Cs$_2$NaFeF$_6$ (space group Fm$\bar{3}$m, No. 225) by PBEsol+DMFT -> largest long-lived d-shell local moment in the paramagnetic state 4.812 Bohr magnetons, largest instantaneous d-electron local moment 4.829 Bohr magnetons
MnPtSe4 (space group C2/m) by PBEsol+DMFT -> largest long-lived d-shell local moment in the paramagnetic state 3.563 Bohr magnetons, largest instantaneous d-electron local moment 3.756 Bohr magnetons
Hf$_4$Ru$_3$Co (space group Pmmm, No. 47) by PBEsol+DMFT -> largest long-lived d-shell local moment in the paramagnetic state 0.560 Bohr magnetons, largest instantaneous d-electron local moment 1.510 Bohr magnetons, QP mass enhancement 1.512
MnGe (space group P213), +3% uniaxial strain along [001], other dimensions held by PBEsol+DMFT -> largest long-lived d-shell local moment in the paramagnetic state 1.448 Bohr magnetons, largest instantaneous d-electron local moment 2.387 Bohr magnetons, QP mass enhancement 3.092
V$_5$S$_4$ (space group I4/m, No. 87), ε$_{biax}$ = -1.2% in the (100) plane by PBEsol+DMFT -> largest long-lived d-shell local moment in the paramagnetic state 0.237 Bohr magnetons, largest instantaneous d-electron local moment 1.849 Bohr magnetons, QP mass enhancement 1.302
Fe$_5$Co$_6$Ga (space group Cmmm, No. 65), +0.75% [001]/[010] shear strain by PBEsol+DMFT -> largest long-lived d-shell local moment in the paramagnetic state 2.435 Bohr magnetons, largest instantaneous d-electron local moment 2.688 Bohr magnetons
Pd$_2$NiSi$_4$ (space group C2/m, No. 12), uniaxial strain ∥ [100]: +1.6% by PBEsol+DMFT -> largest long-lived d-shell local moment in the paramagnetic state 0.048 Bohr magnetons, largest instantaneous d-electron local moment 0.972 Bohr magnetons, QP mass enhancement 1.040
Na$_2$MnSnS$_4$ (space group I$\bar{4}$, No. 82), at the lattice parameters of Na$_2$MnSnSe$_4$ by PBEsol+DMFT -> largest long-lived d-shell local moment in the paramagnetic state 4.739 Bohr magnetons, largest instantaneous d-electron local moment 4.767 Bohr magnetons
VRu$_3$ (space group Pm$\bar{3}$m, No. 221) by PBEsol+DMFT -> largest long-lived d-shell local moment in the paramagnetic state 0.160 Bohr magnetons, largest instantaneous d-electron local moment 1.831 Bohr magnetons, QP mass enhancement 1.218
W$_2$V$_2$SSe$_7$ (space group P3m1, No. 156) by PBEsol+DMFT -> largest long-lived d-shell local moment in the paramagnetic state 0.573 Bohr magnetons, largest instantaneous d-electron local moment 1.871 Bohr magnetons, QP mass enhancement 1.522
Sc3Ag3VS8 (space group R-3m), on the lattice of Sc3Ag3VSe8 by PBEsol+DMFT -> largest long-lived d-shell local moment in the paramagnetic state 1.235 Bohr magnetons, largest instantaneous d-electron local moment 1.924 Bohr magnetons, QP mass enhancement 2.209
CoAl$_6$Ge$_2$ (space group P$\bar{6}$, No. 174), uniaxial strain ∥ [11$\bar{2}$0]: -3% by PBEsol+DMFT -> largest long-lived d-shell local moment in the paramagnetic state 0.066 Bohr magnetons, largest instantaneous d-electron local moment 1.304 Bohr magnetons, QP mass enhancement 1.061
BaYCo4P4 (space group P4/mmm), at 3 GPa by PBEsol+DMFT -> largest long-lived d-shell local moment in the paramagnetic state 0.233 Bohr magnetons, largest instantaneous d-electron local moment 1.386 Bohr magnetons, QP mass enhancement 1.392
Co1 Pt1 Si2 Zr1 (space group F222, orthorhombic) by PBEsol+DMFT -> largest long-lived d-shell local moment in the paramagnetic state 0.304 Bohr magnetons, largest instantaneous d-electron local moment 1.381 Bohr magnetons, QP mass enhancement 1.292
YCo$_2$B$_2$ (space group I4/mmm, No. 139) by PBEsol+DMFT -> largest long-lived d-shell local moment in the paramagnetic state 0.057 Bohr magnetons, largest instantaneous d-electron local moment 1.408 Bohr magnetons, QP mass enhancement 1.145
Rb$_3$RuH$_6$ (space group Fm$\bar{3}$m, No. 225), 3 GPa by PBEsol+DMFT -> largest long-lived d-shell local moment in the paramagnetic state 1.048 Bohr magnetons, largest instantaneous d-electron local moment 1.476 Bohr magnetons